{"compound": "rock-salt SrS", "space_group": "Fm-3m", "method": "rev-vdW-DF2", "vL (polycrystal) [km/s]": 5.235, "transverse acoustic velocity vT in polycrystalline form [km/s]": 3.130, "elastic Debye temperature θD [K]": 341.2}
{"compound": "GaAl2In3P6", "space_group": "Cm", "method": "DFT-PBEsol", "vL (polycrystal) [km/s]": 5.659, "transverse acoustic velocity vT in polycrystalline form [km/s]": 3.121, "elastic Debye temperature θD [K]": 365.6}
{"compound": "Ag2YLa", "space_group": "Fm-3m", "method": "PET-MAD-S 1.6 (machine-learned potential)", "vL (polycrystal) [km/s]": 3.291, "transverse acoustic velocity vT in polycrystalline form [km/s]": 1.556, "elastic Debye temperature θD [K]": 176.2}
{"compound": "ordered Li2BaAs1.5P0.5", "space_group": "Amm2", "method": "DFT-r2SCAN", "vL (polycrystal) [km/s]": 4.650, "transverse acoustic velocity vT in polycrystalline form [km/s]": 2.961, "elastic Debye temperature θD [K]": 347.2}
{"compound": "half-Heusler IrTiAs", "space_group": "F-43m", "method": "MACE-MPA-0 (machine-learned potential)", "vL (polycrystal) [km/s]": 5.059, "transverse acoustic velocity vT in polycrystalline form [km/s]": 2.081, "elastic Debye temperature θD [K]": 269.2}
{"compound": "ordered BeZnTe0.5Se1.5", "space_group": "Pm", "method": "DFT-PBEsol", "vL (polycrystal) [km/s]": 4.706, "transverse acoustic velocity vT in polycrystalline form [km/s]": 2.632, "elastic Debye temperature θD [K]": 317.0}
{"compound": "rock-salt BaTe", "space_group": "Fm-3m", "method": "PET-MAD-S 1.6 (machine-learned potential)", "vL (polycrystal) [km/s]": 3.284, "transverse acoustic velocity vT in polycrystalline form [km/s]": 1.908, "elastic Debye temperature θD [K]": 178.9}
{"compound": "Ga2Al10As3P5Sb4", "space_group": "Cm", "method": "PET-MAD-S 1.6 (machine-learned potential)", "vL (polycrystal) [km/s]": 5.556, "transverse acoustic velocity vT in polycrystalline form [km/s]": 3.149, "elastic Debye temperature θD [K]": 361.8}
{"compound": "LiBa2RuO6", "space_group": "Fm-3m", "method": "SevenNet-0 (machine-learned potential)", "vL (polycrystal) [km/s]": 4.867, "transverse acoustic velocity vT in polycrystalline form [km/s]": 2.595, "elastic Debye temperature θD [K]": 361.9}
{"compound": "antiperovskite SnSr3O", "space_group": "Pm-3m", "method": "MACE-MPA-0 (machine-learned potential)", "vL (polycrystal) [km/s]": 4.461, "transverse acoustic velocity vT in polycrystalline form [km/s]": 2.770, "elastic Debye temperature θD [K]": 301.3}
{"compound": "Ba3GeO", "space_group": "Pm-3m", "method": "MACE-MPA-0 (machine-learned potential)", "vL (polycrystal) [km/s]": 3.649, "transverse acoustic velocity vT in polycrystalline form [km/s]": 2.039, "elastic Debye temperature θD [K]": 214.1}
{"compound": "CoRh2Mo", "space_group": "I4/mmm", "method": "DFT-PBEsol", "vL (polycrystal) [km/s]": 6.430, "transverse acoustic velocity vT in polycrystalline form [km/s]": 3.566, "elastic Debye temperature θD [K]": 501.1}
{"compound": "Al4Pt5Cu3Ru2", "space_group": "Amm2", "method": "DFT-PBEsol", "vL (polycrystal) [km/s]": 4.566, "transverse acoustic velocity vT in polycrystalline form [km/s]": 2.033, "elastic Debye temperature θD [K]": 283.8}
{"compound": "Fe2LaSi", "space_group": "R3m", "method": "DFT-PBEsol", "vL (polycrystal) [km/s]": 5.195, "transverse acoustic velocity vT in polycrystalline form [km/s]": 2.810, "elastic Debye temperature θD [K]": 360.6}
{"compound": "In6AlGa3P10", "space_group": "C2", "method": "SevenNet-0 (machine-learned potential)", "vL (polycrystal) [km/s]": 4.842, "transverse acoustic velocity vT in polycrystalline form [km/s]": 2.571, "elastic Debye temperature θD [K]": 296.6}
{"compound": "YLaSr2O8", "space_group": "Cm", "method": "DFT-r2SCAN", "vL (polycrystal) [km/s]": 4.818, "transverse acoustic velocity vT in polycrystalline form [km/s]": 2.262, "elastic Debye temperature θD [K]": 304.6}
{"compound": "Be3Li6Si2Ge", "space_group": "Imm2", "method": "DFT-r2SCAN", "vL (polycrystal) [km/s]": 8.064, "transverse acoustic velocity vT in polycrystalline form [km/s]": 5.243, "elastic Debye temperature θD [K]": 747.0}
{"compound": "CuNi2Ru", "space_group": "R3m", "method": "DFT-PBEsol", "vL (polycrystal) [km/s]": 5.986, "transverse acoustic velocity vT in polycrystalline form [km/s]": 3.101, "elastic Debye temperature θD [K]": 457.4}
{"compound": "TiNbVSn", "space_group": "F-43m", "method": "SevenNet-l3i5 (machine-learned potential)", "vL (polycrystal) [km/s]": 4.745, "transverse acoustic velocity vT in polycrystalline form [km/s]": 1.685, "elastic Debye temperature θD [K]": 220.0}
{"compound": "SrCa2Cu3O6", "space_group": "C2/m", "method": "DFT-PBEsol", "vL (polycrystal) [km/s]": 6.528, "transverse acoustic velocity vT in polycrystalline form [km/s]": 3.674, "elastic Debye temperature θD [K]": 531.8}
{"compound": "CoAsTe", "space_group": "P213", "method": "MACE-MPA-0 (machine-learned potential)", "vL (polycrystal) [km/s]": 5.130, "transverse acoustic velocity vT in polycrystalline form [km/s]": 3.028, "elastic Debye temperature θD [K]": 377.6}
{"compound": "GaSiGe2C3N", "space_group": "Pm", "method": "PET-OMAD-S (machine-learned potential)", "vL (polycrystal) [km/s]": 8.361, "transverse acoustic velocity vT in polycrystalline form [km/s]": 5.132, "elastic Debye temperature θD [K]": 750.1}
{"compound": "Ta8VMo3", "space_group": "I4mm", "method": "DFT-PBEsol", "vL (polycrystal) [km/s]": 4.590, "transverse acoustic velocity vT in polycrystalline form [km/s]": 2.134, "elastic Debye temperature θD [K]": 280.3}
{"compound": "ordered AlAs0.4P0.4Sb0.2", "space_group": "Imm2", "method": "MACE-MPA-0 (machine-learned potential)", "vL (polycrystal) [km/s]": 6.285, "transverse acoustic velocity vT in polycrystalline form [km/s]": 3.366, "elastic Debye temperature θD [K]": 392.3}